First-principles data

Crystal	Symmetry	Functional	Remark	Ag3TlTiS4–Au3TlTiS4 mixing energy (P-43m endmembers as reference) [meV/atom]
Ag2AuTlTiS4	P-42m, tetragonal	vdW-DF3-opt2	doubtful: the cell and its end members may not have kept one structure	0.248